Calculated properties

Na15In(CN2)8 [Cm, no. 8], spin polarisation off
functional: DFT (r2SCAN)
formation energy: -0.51 eV per atom

Ca2PdO3 [Immm, no. 71]
functional: DFT (r2SCAN)
formation energy: -2.33 eV per atom